Simulation summary

Within r2SCAN, antiperovskite NSbSr3 (gap: G0W0, wavelength: 193, thickness: 500) is found to have a calculated Kane energy at the minimum direct band gap of 0.46 eV.

Within r2SCAN, zircon-type LuVO4 [I41/amd] (gap: HSE06, wavelength: 589, thickness: 500) is found to have a calculated Kane energy at the minimum direct band gap of 0.00 eV.